DFT results

[PBEsol+D3(BJ)] BiSb3Se4Te2, Te-site P (next to 1 Bi and 5 Sb) in a sheet, 1 of 4 replaced (remark: doubtful): net spin moment of the cell = 0.320 μB, largest spin moment on one atom = 0.034 μB
[r2SCAN+rVV10] nickel tungsten oxide (P2/c, no. 13), Ni-site Pd, 12.5% Pd-doped (remark: not the ground state): net spin moment of the cell = 12 μB, largest spin moment on one atom = 1.671 μB
[r²SCAN] KRhO2 (R-3m), Pt substituting for Rh, 1 in 7: net spin moment of the cell = 0.999 μB, largest spin moment on one atom = 0.567 μB
[BLYP] Ti5Co3 (P4/mmm), W substituting for Ti (site 1 of 3), 1 in 20 (remark: doubtful): net spin moment of the cell = 3.39 μB
[GGA-PBEsol] AlNbO4 (C2/c), neutral Nb-on-Al antisite, 24-atom cell (remark: doubtful): net spin moment of the cell = 0.320 μB
[r²SCAN] CoOsF6 (R-3, no. 148), Co-site Cr, 1 of 4 replaced (remark: doubtful: two programs disagree under PBEsol): net spin moment of the cell = 19 μB, largest spin moment on one atom = 2.700 μB
[MVS] La6OsI10 (P-1, no. 2), neutral Os self-interstitial, supercell of 34 atoms: net spin moment of the cell = 0.000 μB, largest spin moment on one atom = 0.088 μB
[HSE06+D3(BJ)] Y2CBr2 (R-3m), As substituting for C, 1 in 7 (remark: doubtful): net spin moment of the cell = 0.500 μB, largest spin moment on one atom = 0.028 μB